tetragonal GaGe2Sb (space group I-42d, no. 122), at p = 4.5 GPa; r2SCAN; lattice constant a 5.788 Å; lattice constant c 11.63 Å; density 5.742 g/cm³; mean distance to the nearest neighbour 2.464 Å; shortest distance from Sb to its first shell of neighbours 2.615 Å; longest distance from Sb to its first shell of neighbours 2.615 Å
tetragonal SnC (space group P4_2/mnm, no. 136), under uniaxial strain of +1% in the [001] direction, other dimensions fixed; PBEsol (remark: doubtful); static dielectric constant 13
Heusler InCu2Ti; SCAN; density of states within about 0.2 eV of the Fermi level 0.436 states/eV per atom; mean Fermi velocity 4.911 10⁵ m/s
orthorhombic Ir9Cd2Mg (space group Imm2, no. 44); r2SCAN+rVV10 (remark: doubtful: it includes the strain energy of another functional's geometry); energy of mixing from MgIr3 and CdIr3 in the Imm2 structure -4.510 meV/atom
triclinic ZnAl2V2 (space group P-1, no. 2); HISS (remark: doubtful: it relaxed to a cell whose proportions differ from the given one's by over 8%); calculated band gap 0.0 eV
tetragonal ordered CsNa0.25Li0.75Se (space group I-42m, no. 121); LDA; hole mass (harmonic mean over directions) 0.908 m_e; energy of mixing from CsNaSe and CsLiSe in the P4/nmm structure 10.13 meV/atom
hexagonal Ag3CuTi2 (space group P-6m2, no. 187); r2SCAN; calculated band gap 0.0 eV
Hf2RuNi (space group P4/mmm), on the lattice of Hf2RuRh; LDA+SOC; density of states within about 0.2 eV of the Fermi level 0.735 states/eV per atom; mean Fermi velocity 3.752 10⁵ m/s
Ta2O5 (space group Cmmm); PBEsol+D3(BJ)-ATM; mean electronic relative permittivity 5.398; long-wavelength refractive index (mean over directions) 2.323 [expt.: Ta2O5 (phase not stated): electronic permittivity 4.84 (from refractive index squared), refractive index 2.27 (at 488 nm)]
rhombohedral Sn2Pb3SeTe4 (space group R-3m, no. 166); LDA; lowest optical phonon at the zone centre (negative if imaginary) 13.45 cm⁻¹
Cd2SnSiP4 (space group I-4); PBEsol; mean electron effective mass 0.11 electron masses
Fr2LuAgI6 (space group Fm-3m); PBEsol; mean electronic relative permittivity 4.708; long-wavelength refractive index (mean over directions) 2.170; birefringence (extraordinary less ordinary index) 0.000
orthorhombic Mg2BaO3 (space group Immm, no. 71); SG4; volume 13 Å³ per atom
tetragonal PtNiTi2Ge2 (space group P-4m2, no. 115); PET-OMAD-S (machine-learned potential); shear modulus (Hill average) 73.77 GPa; Young's modulus (Hill average) 190.5 GPa; highest zone-centre vibration of the computed cell 310.3 cm⁻¹; energy of mixing from TiPtGe and TiNiGe in the F-43m structure 18.20 meV/atom; Poisson's ratio (Hill average) 0.291; longitudinal speed of sound in a polycrystal 5.408 km/s
tetragonal Hf3Te2 (space group I4/mmm, no. 139); PET-OMAD-S (machine-learned potential) (remark: doubtful: it includes the strain energy of another functional's geometry); formation energy -0.6 eV per atom
cubic AlCuIrTa (space group F-43m, no. 216); r2SCAN (remark: without LO-TO splitting); highest zone-center phonon frequency 285 cm⁻¹
orthorhombic NiLi2O2 (space group Immm, no. 71); B3PW91; calculated band gap 3.7 eV
CrB-type NiB, [100]–[010] shear strain: +4.5%; rSCAN; density of states within about 0.2 eV of the Fermi level 0.275 states/eV per atom; mean Fermi velocity 4.826 10⁵ m/s
tetragonal HfCs2Cl4Br2 (space group I4/mmm, no. 139); optB88-vdW; volume 32 Å³ per atom
orthorhombic PtZnMoTa (space group Pmmm, no. 47); MACE-MPA-0 (machine-learned potential); formation energy -0.3 eV per atom
tetragonal GaAlAuAgSe4 (space group I-4, no. 82); PET-OMAD-S (machine-learned potential); highest zone-centre vibration of the computed cell 334.7 cm⁻¹
orthorhombic CuV3 (space group Cmmm, no. 65), at p = 20 GPa; r2SCAN (remark: without LO-TO splitting); highest zone-center phonon frequency 332 cm⁻¹
ZnCd3SSe2Te (space group Amm2); PET-OMat-S+D3(BJ) (machine-learned potential); formation energy -0.5 eV per atom
LaScCo4Ni2C2 (space group I4/mmm); r2SCAN+rVV10; formation energy 0.0 eV per atom
hexagonal In2Al3ZnCa3 (space group P-62m, no. 189); r2SCAN+D3(BJ) (remark: doubtful: it includes the strain energy of another functional's geometry); formation energy -0.4 eV per atom
monoclinic BiAlO3 (space group C2/m, no. 12), -1% (001) biaxial strain; LDA; calculated smallest direct gap 2.928 eV
CdSn3O4 (space group Amm2), -1% biaxial strain in the (001) plane; r2SCAN+D3(BJ); lowest optical phonon at the zone centre (negative if imaginary) 74.20 cm⁻¹
β-RbSiH3; SCAN+rVV10; volume 18 Å³ per atom
orthorhombic ordered Ba0.75Ca0.25 (space group Pmm2, no. 25); PBEsol; density 3.552 g/cm³; mean distance to the nearest neighbour 4.178 Å; lattice constant a 4.219 Å; lattice constant b 6.888 Å; lattice constant c 7.272 Å; mean distance from the Ca site to its 12 nearest neighbours 4.207 Å
tetragonal ordered In0.25Ga0.25Al0.5N (space group I-4, no. 82), under biaxial strain of +3% in the (001) plane, other dimensions fixed; CHGNet 0.3.0 (machine-learned potential); energy relative to the unstrained cell 23.17 meV/atom; mean in-plane stress, positive in tension 9.702 GPa
cubic Al2CuNi (space group Fm-3m, no. 225); EAM (force field) (remark: without LO-TO splitting); highest zone-center phonon frequency 257 cm⁻¹
tetragonal Co4Lu3LaSi4 (space group I4mm, no. 107); r2SCAN; density 8.049 g/cm³; mean distance to the nearest neighbour 2.491 Å; lattice constant a 5.436 Å; lattice constant c 14.13 Å; mean distance from La to its 8 nearest neighbours 3.051 Å; mean distance from Lu to its 8 nearest neighbours 2.857 Å